manganese ferrocyanide (space group P-31m) | r2SCAN | maximum local moment m_max: 4.22 μB | magnetic polarization J: 0.00 T | magnetic energy difference ΔE = E_other − EFM (lowest-energy other order): -9 meV per magnetic atom
intermetallic LaCo2 (space group R3m) | r2SCAN | maximum local moment m_max: 1.65 μB | magnetic polarization J: 0.00 T | absolute spin polarisation at the Fermi level: 0.0 % | magnetic energy difference ΔE = E_other − EFM (lowest-energy other order): -44 meV per magnetic atom
manganese tungsten iodide MnWI5 (space group Cmme) | r2SCAN+U | maximum local moment m_max: 4.51 μB | magnetic polarization J: 0.00 T | magnetic energy difference ΔE = E_other − EFM (lowest-energy other order): -93 meV per magnetic atom
Cs10Ni2O4Te3 (space group Pmmm) | PBE | maximum local moment m_max: 1.23 μB | magnetic polarization J: 0.00 T | magnetic energy difference ΔE = E_other − EFM (lowest-energy other order): -2 meV per magnetic atom
intermetallic Ba9Pd (space group P21/m) | r2SCAN | maximum local moment m_max: 0.28 μB | magnetic polarization J: 0.00 T | absolute spin polarisation at the Fermi level: 6 %
cobalt fluoride Co2F7 (space group P-1) | r2SCAN+U | maximum local moment m_max: 3.30 μB | magnetic polarization J: 0.96 T
MnOCl2 (space group Immm) | r2SCAN+rVV10 | maximum local moment m_max: 2.16 μB | magnetic polarization J: 0.00 T | magnetic energy difference ΔE = E_other − EFM (lowest-energy other order): -235 meV per magnetic atom
thallium rhenium chloride TlReCl6 (space group F-43m) | r2SCAN | maximum local moment m_max: 1.24 μB | magnetic polarization J: 0.10 T | absolute spin polarisation at the Fermi level: 100 % | magnetic energy difference ΔE = E_other − EFM (lowest-energy other order): 41 meV per magnetic atom
intermetallic Ti3Tl (space group Pm-3m) | r2SCAN | maximum local moment m_max: 1.31 μB | magnetic polarization J: 0.75 T | absolute spin polarisation at the Fermi level: 51 % | magnetic energy difference ΔE = E_other − EFM (lowest-energy other order): 52 meV per magnetic atom
chromium(II) fluoride (space group C2/m) | PBE | maximum local moment m_max: 2.59 μB | magnetic polarization J: 0.00 T | magnetic energy difference ΔE = E_other − EFM (lowest-energy other order): -397 meV per magnetic atom [experimental value: CrF2 (P21/c): ordered moment 3.96 μB (for Cr, 4.2 K)]
orthorhombic perovskite CaVO3 | r2SCAN+U | maximum local moment m_max: 0.76 μB | magnetic polarization J: 0.00 T | magnetic energy difference ΔE = E_other − EFM (lowest-energy other order): -27 meV per magnetic atom
V4SeS7 (space group P63mc) | r2SCAN+rVV10 | maximum local moment m_max: 0.95 μB | magnetic polarization J: 0.00 T | magnetic energy difference ΔE = E_other − EFM (lowest-energy other order): -1 meV per magnetic atom
manganese iron zinc carbide Mn4Fe3ZnC2 (space group I4/mmm) | r2SCAN | maximum local moment m_max: 3.14 μB | magnetic polarization J: 2.00 T | absolute spin polarisation at the Fermi level: 7 % | magnetic energy difference ΔE = E_other − EFM (lowest-energy other order): 39 meV per magnetic atom
sodium copper gold bromide Na2CuAuBr6 (space group Cm) | r2SCAN+rVV10 (remark: the magnetic order is undecided) | maximum local moment m_max: 0.26 μB | magnetic polarization J: 0.00 T | magnetic energy difference ΔE = E_other − EFM (lowest-energy other order): 6 meV per magnetic atom
scandium chromium hafnium oxide ScCrHfO5 (space group Cmc21) | PBE | maximum local moment m_max: 2.34 μB | magnetic polarization J: 0.00 T | magnetic energy difference ΔE = E_other − EFM (lowest-energy other order): 0.0 meV per magnetic atom
MnTe (space group P4/nmm) | r2SCAN+rVV10 | maximum local moment m_max: 4.19 μB | magnetic polarization J: 0.00 T | magnetic energy difference ΔE = E_other − EFM (lowest-energy other order): -340 meV per magnetic atom [experimental value: MnTe (NiAs type, P63/mmc): ordered moment 5 μB (for Mn)]
Sr7V2O11 (space group I4/mmm) | r2SCAN+U (remark: the magnetic order is undecided) | maximum local moment m_max: 0.81 μB | magnetic polarization J: 0.00 T | absolute spin polarisation at the Fermi level: 0.0 % | magnetic energy difference ΔE = E_other − EFM (lowest-energy other order): 0.0 meV per magnetic atom
BiMnO3 (space group Cc) | r2SCAN+U+rVV10 | maximum local moment m_max: 3.47 μB | magnetic polarization J: 0.76 T | absolute spin polarisation at the Fermi level: 100 % | magnetic energy difference ΔE = E_other − EFM (lowest-energy other order): 63 meV per magnetic atom [experimental value: BiMnO3 (monoclinic perovskite, C2): ordered moment 3.2 μB (for Mn, 20 K, neutron powder diffraction); BiMnO3 (phase not stated): saturation moment per atom 0.72 μB (polycrystal, bulk)]
chromium(II) orthosilicate (space group Fddd) | PBE+U | maximum local moment m_max: 3.04 μB | magnetic polarization J: 0.00 T | magnetic energy difference ΔE = E_other − EFM (lowest-energy other order): -90 meV per magnetic atom
NaNiCl4 (space group Fdd2) | r2SCAN | maximum local moment m_max: 0.95 μB | magnetic polarization J: 0.09 T | magnetic energy difference ΔE = E_other − EFM (lowest-energy other order): 2 meV per magnetic atom
intermetallic GdScAl6 (space group Fm-3m) | r2SCAN | maximum local moment m_max: 7.14 μB | magnetic polarization J: 0.00 T | absolute spin polarisation at the Fermi level: 0.0 % | magnetic energy difference ΔE = E_other − EFM (lowest-energy other order): -46 meV per magnetic atom
LaBiFe2O6 (space group R-3) | r2SCAN+rVV10 | maximum local moment m_max: 3.79 μB | magnetic polarization J: 0.00 T | magnetic energy difference ΔE = E_other − EFM (lowest-energy other order): -314 meV per magnetic atom
NiFeO(PO4) (space group C2/c) | r2SCAN+U | maximum local moment m_max: 3.98 μB | magnetic polarization J: 0.00 T | magnetic energy difference ΔE = E_other − EFM (lowest-energy other order): -64 meV per magnetic atom
intermetallic LaGdAu (space group I4mm) | r2SCAN | maximum local moment m_max: 7.36 μB | magnetic polarization J: 1.17 T | absolute spin polarisation at the Fermi level: 17 % | magnetic energy difference ΔE = E_other − EFM (lowest-energy other order): 42 meV per magnetic atom